Computed values

amorphous-phase InGaZnO4, O atom (neighbours Ga at 1.85 Å (which has 4 O), Ga at 1.88 Å (5 O), In at 2.27 Å (4 O); 2.61 Å from the defect) at an O vacancy (charge +1; the missing O was bonded to 2 In, 1 Ga and 1 Zn; nearest metals In at 2.0 Å, Zn at 2.2 Å, Ga at 2.3 Å, In at 2.8 Å and Zn at 3.2 Å) | LAK on r2SCAN geometries (remark: not checked against measurements; a learned potential made the glass; it may ionize in a larger cell; this form is never the stable one in HSE06) | isotropic ¹⁷O hyperfine coupling: -78.8 MHz | principal ¹⁷O hyperfine value (smallest in size): -72.8 MHz | principal ¹⁷O hyperfine value (middle in size): -73.0 MHz | principal ¹⁷O hyperfine value (largest in size): -90.6 MHz